{"compound": "Au4Zn", "space_group": "R-3m", "system": "(10-11) surface, 5.0 Å film", "method": "PBEsol", "surface energy [J/m2]": 0.96}
{"compound": "Mg2NF", "space_group": "I41/amd", "system": "(110) surface, 5.9 Å film", "method": "HSEsol", "ionization potential [eV]": 4.42}
{"compound": "Ag2AuGaF6", "space_group": "C2/m", "method": "PBEsol", "remark": "without LO-TO splitting", "highest zone-center phonon [cm-1]": 541}
{"compound": "Na2Pb2S3", "space_group": "C2/m", "method": "HSE06", "calculated smallest direct gap [eV]": 2.135}
{"compound": "Mg3RuPd2InGe2", "space_group": "Amm2", "method": "PET-OMat-S (machine-learned potential)", "formation energy [eV/atom]": -0.43}
{"compound": "Mg4FeRh5 (101) surface", "space_group": "P4/mmm", "system": "slab thickness = 6.0 Å", "method": "HSE06", "remark": "doubtful", "work function [eV]": 3.56}
{"compound": "Y2ScN3", "space_group": "P-3m1", "method": "r2SCAN", "volume [Å³/atom]": 13.6}
{"compound": "TiNiAl2 (001) surface", "space_group": "Cmcm", "system": "slab thickness = 9.4 Å", "method": "r2SCAN", "surface energy [J/m2]": 2.34}
{"compound": "Sc2ZnGa (110) surface", "space_group": "Fm-3m", "system": "slab thickness = 7.0 Å", "method": "WC", "remark": "doubtful: it includes the strain energy of another functional's geometry", "surface energy [J/m2]": 1.60}
{"compound": "KNaZnO2", "space_group": "C2/c", "method": "HSE06", "calculated band gap [eV]": 3.40}
{"compound": "ScNiSn", "space_group": "F-43m", "method": "PET-OMat-S (machine-learned potential)", "shear modulus (Hill average) [GPa]": 26.58, "Young's modulus (Hill average) [GPa]": 72.87, "elastic constant C11 [GPa]": 153.1, "elastic constant C12 [GPa]": 64.61, "elastic constant C44 [GPa]": 18.65, "Poisson's ratio (Hill average)": 0.371}
{"compound": "Mg4Zn4TeSSe6", "space_group": "Cm", "method": "PBEsol", "hole mass (harmonic mean over directions) [m_e]": 0.344, "energy of mixing from Mg2Zn2SSe3 and Mg2Zn2TeSe3 in the R3m structure [meV/atom]": -1.328}
{"compound": "alpha-Mg2C3", "system": "Ag_Mg, 1 in every 16 substituted", "method": "optB88-vdW", "remark": "doubtful: the moment doesn't fit the electron count, so bands are partly filled on this k-mesh", "calculated widest gap near the Fermi level [eV]": 1.464, "calculated gap between filled and empty levels [eV]": 0.000}
{"compound": "Sr2SnSb2", "space_group": "P4/mbm", "system": "(100) surface, 8.2 Å film", "method": "HSEsol+SOC", "density of states within about 0.2 eV of the Fermi level [states/eV per atom]": 0.458}
{"compound": "BaNiGe2", "space_group": "R-3m", "system": "(11-20) surface, 4.1 Å film", "method": "PET-OMat-S (machine-learned potential)", "surface energy [J/m2]": 0.68}
{"compound": "Zn3S2Te (100) surface", "space_group": "Imm2", "system": "slab thickness = 9.9 Å", "method": "PBEsol", "surface energy [J/m2]": 0.38}